Within DFT-r2SCAN, Rh_Ru at the unstable stacking fault along the 1/3[1-100] slip path on (0001) in Ru (P6<sub>3</sub>/mmc, no. 194) is found to have a Bader charge of Rh (on the site nearest the fault plane) of -0.24 e, a distance from Rh to its nearest atom (on the site nearest the fault plane) of 2.642 Å, a Bader charge of Rh (far from the fault) of -0.22 e, a distance from Rh to its nearest atom (far from the fault) of 2.65 Å and a relaxation volume (far from the fault) of 0.1 Å³.